{"compound": "zinc-blende ZnS", "space_group": "F-43m, cubic", "system": "(110) face, film 5.8 angstroms in thickness", "method": "DFT (r2SCAN)", "remark": "doubtful: it includes the strain energy of another functional's geometry", "surface energy γ [J m-2]": 0.58}
{"compound": "orthorhombic Ag3Sn", "system": "(100) face, film 9.8 angstroms in thickness", "method": "r2SCAN+rVV10", "remark": "doubtful: it includes the strain energy of another functional's geometry", "surface energy γ [J m-2]": 0.92}
{"compound": "ordered Rb0.5Li0.5F", "space_group": "C2/c, monoclinic", "system": "(001) face, film 11.6 angstroms in thickness", "method": "SevenNet-l3i5 (machine-learned potential)", "surface energy γ [J m-2]": 0.37}
{"compound": "delta-Al3Ni2", "system": "(0001) face, film 14.6 angstroms in thickness", "method": "DFT (LDA)", "remark": "doubtful: it includes the strain energy of another functional's geometry", "surface energy γ [J m-2]": 1.93}
{"compound": "CaV2O6", "space_group": "C2/m", "system": "(110) surface, 10.3 Å film", "method": "DFT (PBE)", "remark": "doubtful: it includes the strain energy of another functional's geometry", "surface energy γ [J m-2]": 0.44}
{"compound": "TiVCo2Si2", "space_group": "Pmn2_1, orthorhombic", "system": "(100) face, film 3.6 angstroms in thickness", "method": "DFT (LDA)", "remark": "doubtful: it includes the strain energy of another functional's geometry", "surface energy γ [J m-2]": 2.89}
{"compound": "TiNbN2", "space_group": "I4_1/amd, tetragonal", "system": "(001) face, film 8.6 angstroms in thickness", "method": "DFT (PBEsol)", "surface energy γ [J m-2]": 1.47}
{"compound": "RuCoNi", "space_group": "P2_1/m, monoclinic", "system": "(010) face, film 5.1 angstroms in thickness", "method": "DFT (PBEsol)", "surface energy γ [J m-2]": 2.93}
{"compound": "Cs2AuCuO2", "space_group": "C2/m, monoclinic", "system": "(010) face, film 11.6 angstroms in thickness", "method": "DFT (PBEsol)", "surface energy γ [J m-2]": 0.21}
{"compound": "ThCr2Si2-type LaCo2P2", "space_group": "I4/mmm, tetragonal", "system": "(101) face, film 10.6 angstroms in thickness", "method": "DFT (PBEsol)", "surface energy γ [J m-2]": 1.52}
{"compound": "baddeleyite TiO2", "system": "(001) face, film 9.9 angstroms in thickness", "method": "MACE-MPA-0 (machine-learned potential)", "surface energy γ [J m-2]": 0.42, "observed": "TiO2 (rutile, P42/mnm): mean surface energy = 2.2 J/m² (calorimetry)"}
{"compound": "Ta2NbIr", "space_group": "Fm-3m", "system": "(110) surface, 9.0 Å film", "method": "DFT (PBEsol)", "surface energy γ [J m-2]": 2.78}